DFT results

compound; system; method; remark; H–H bond length in the adsorbate [Å]
H2 adsorbate on the CoAl(110) slab with mixed Al–Co termination and a pre-existing I adlayer of 3.3 atoms/nm²; 0.91 nm² cell; rev-vdW-DF2; "an adsorbed state may be short-lived; only a state on top of the layer, and a chemisorbed one may have been missed; it may split as it lands"; 0.75